DFT results

The (010) surface of CdZn4S2Te3 [Cm] (6.2 Å film) was studied in optPBE-vdW, where its computed electronic band gap equals 1.79 eV.
Sc substituting for Hf in Hf3Zr3RhSb2 [P31m] (1 in 9) was studied in r²SCAN, where its length of lattice vector a equals 7.814 Å, its lattice constant c equals 3.643 Å, its avg. dopant–NN distance (2 neighbors) equals 2.664 Å and its volume change per atom equals 0.124 %.
Within GGA-PBEsol, IrRhNiAl3 [P3m1] is found to have a mean density of states in a window of roughly ±0.4 eV centred on EF of 0.497 states/eV per atom.
Within GGA-PBEsol, a neutral Zr-on-Hf antisite (site 1 of 6) in Hf6Zr2C3N5 [Cm] (48-atom cell) is found to have a mean density of states in a window of roughly ±0.4 eV centred on EF of 0.251 states/eV per atom.
A neutral vacancy on the Al sublattice in ScRhGaAl4 [P4/mmm] (28-atom cell, from the pure elements) was studied in PET-OMAD-S (machine-learned potential), where its ΔEf equals 1.67 eV.
Within HSE, the (11-20) surface plane of BaMgAu2Al2 [P-3m1] (6.7 Å film) (remark: doubtful: it includes the strain energy of another functional's geometry) is found to have an E_surf of 0.90 J/m^2.
A (11-20) film of Ti2InN (about 9 Å thick (on the ordered crystal's own axes), with Sc for the outermost In) was studied in r²SCAN, where its total magnetic moment per atom equals 0.32 μB/atom.
Within r²SCAN, Ti3Pt2PdZn2Al [Amm2] is found to have a ΔHf of -0.76 eV atom⁻¹.
Within r²SCAN, a neutral vacancy on the Au sublattice (site 6 of 7) in Au13Cu3 [Amm2] (32-atom cell, Cu-rich) is found to have a ΔEf of 0.56 eV.
Within HSE, lutetium(III) telluride (Lu2Te3) [Fddd] is found to have a computed minimum direct band gap of 1.263 eV.
Se at the Ga position in hexagonal YGaO3 [P63cm] (1 in 6) was studied in DSH, where its computed largest spacing between adjacent energy levels near the Fermi level equals 2.901 eV, its computed highest occupied to lowest unoccupied eigenvalue gap equals 2.901 eV and its net spin magnetic moment per cell equals 1 Bohr magnetons.
Within r²SCAN, the (11-20) surface plane of Cd2ZnS2Te [P3m1] (6.2 Å film) is found to have an avg. NN distance rNN of 2.457 Å, a z_max − z_min of the slab's atomic positions of 5.111 Å and a shortest interatomic distance of 2.294 Å.